optB86b-vdW on r2SCAN geometries predicts that calcium replacing aluminum (Ca_Al) in purple plague (space group Fm3̄m) (rich limits from the elemental reference phases or the onset of spontaneous vacancy formation, neglecting secondary compound phases) (remark: not checked against measurements; may not be converged with the cell's size) has a solution energy of Ca under Au-rich conditions, relative to bulk Ca of -0.07 eV and a solution energy of Ca under Al-rich conditions, relative to bulk Ca of 0.59 eV.
transition-state theory with Eckart tunneling on ωB97M-V//ωB97X-D3(BJ) gives the vapor-phase conversion of GeH₃Cl and BH₃ into GeH₄ and BH₂Cl by exchange of ligands (remark: not checked against measurements) a log10 rate constant (cm3 molecule-1 s-1, 100 °C, high-P limit) of -19.0, a log10 rate constant (cm3 molecule-1 s-1, 200 °C, high-P limit) of -17.6, a log10 rate constant (cm3 molecule-1 s-1, 300 °C, high-P limit) of -16.7 and a log10 rate constant (cm3 molecule-1 s-1, 400 °C, high-P limit) of -16.1.
r2SCAN+rVV10 predicts that the reaction WF6 → WF5* + F* (dissociative adsorption) on unpassivated monoclinic HfO₂(1̄11) surface (lateral cell area of 1.31 nm²) has a ΔE_ZPE of the intrinsic activation barrier (adsorbed state → TS) of -0.02 eV, a ZPE(TS) − ZPE(separated reactants) of 0.04 eV, a change in zero-point energy on adsorption, before reaction of 0.05 eV and a zero-point energy correction to the reaction energy from the separated reactants to the product of 0.04 eV.
ωB97M-V//ωB97X-D3(BJ) gives gaseous SbH(OtBu) (name: (tert-butoxo)hydridoantimony) (remark: not checked against measurements) an EA_adiab of 1.25 eV.
r2SCAN+rVV10 on rev-vdW-DF2 geometries predicts that an ordered monolayer of the carboxylic acid C12H24O2 (R-COOH → RCOO* + ½ H2, R = undecyl) on unmodified platinum (111) (molecular coverage 4.28 nm⁻², 2 per periodic cell) (remark: this kind of calculation missed its lab check; such changes were mostly too negative) has a work function shift ΔΦ on coating of -2.01 eV.
DD-r2SCAN predicts that a nitrogen monovacancy adjacent to iron replacing gallium (V_N–Fe_Ga) in α-gallium nitride (lowest-energy structure taken separately for each charge) (remark: not checked against measurements) has a relaxation volume ΔV_rel of the -1 charge state, Fermi energy at the valence band edge of -4.5 Å³, a relaxation volume for q = -1, EF at the CBM of -10.5 Å³, a biaxial strain coefficient of the formation energy ((001) plane, tensile strain positive) in charge state -1, Fermi energy at the valence-band maximum of -3 meV/% and a ∂E_form/∂ε for [100] uniaxial loading with free lateral relaxation, tensile strain positive, charge -1, Fermi energy at the VBM of -1 meV/%.
LAK with a full core hole on r2SCAN geometries gives an O atom (neighbours Zn at 1.91 Å (which has 4 O), In at 2.11 Å (5 O), In at 2.14 Å (6 O), Zn at 2.26 Å (5 O)) in amorphous mixed oxide of indium, gallium and zinc in the atomic proportions 4:2:3 (pristine, quenched model 5, 1 eV broadening, energies calibrated against the measured ZnO peak) (remark: such values missed their lab check; a learned potential made the glass) a X-ray absorption onset E_onset at the O K edge (0.25 Mb criterion) of 531.48 eV, a spectral centroid Ec of the oxygen K-edge absorption in the range 528 to 548 eV of 538.54 eV, a position of the 1st of 2 absorption peaks at the O K edge of 534.0 eV and an E_peak (O K-edge XAS, 2nd of 2 peaks) of 540.3 eV.
r2SCAN predicts that copper dialuminide (space group I4/mcm) (C16-type, [100] tensile loading, transverse and shear stresses relaxed) has an ε_trans (⊥ load, ⊥ [010]) at ε_axial = +9.4% of -0.7 %, an ε_trans (⊥ load, ⊥ [010]) at ε_axial = +10% of -0.8 %, an ε_trans (⊥ load, ⊥ [010]) at ε_axial = +11.2% of -0.8 %, an ε_trans (⊥ load, ⊥ [010]) at ε_axial = +11.9% of -0.7 % and an ε_trans (⊥ load, ⊥ [010]) at ε_axial = +12.5% of -0.3 %.